{"formula": "WC", "sg": "P-6m2", "case": "dissolved Ti, rich limits set by the pure elements or spontaneous vacancies, ignoring other compounds", "xc": "optB86b-vdW on r²SCAN geometries", "remark": "the same calculation in r2SCAN missed its lab check; may not be converged with the cell's size; this route is in doubt", "activation energy for W-vacancy-mediated diffusion at equilibrium under W-rich conditions, referenced to the most stable site [eV]": 9.96, "equilibrium E_a for W-vacancy-assisted diffusion from the ground-state site, C-rich [eV]": 9.47}